First-principles data

r²SCAN run on PtY₂Ge₆ in Cmce, No. 64, elements: metals finished: formation energy of the most stable exchange antisite pair = 1.16 eV
r²SCAN+rVV10 run on MgLiB₃C₃ in P6₃22, No. 182, (0001) slab finished: E_vac − E_VBM (semilocal DFT) = 3.24 eV, depth of the conduction band minimum below the vacuum level in semilocal DFT = 2.14 eV
r²SCAN+rVV10 run on Cs2PbSe2 in P21/c, (11-1) surface finished: ionisation energy = 3.2 eV
r²SCAN run on YAlN2 in Pnma, neutral N vacancy finished: ΔM_tot per vacancy = 0.00 μ_B